DFT results

Nb4TeS7 (P3m1) was studied in vdW-DF3-opt2 (remark: doubtful: it includes the strain energy of another functional's geometry), where its mixing energy relative to NbTe2 and NbS2 in the P-3m1 structure equals 6.853 meV per atom.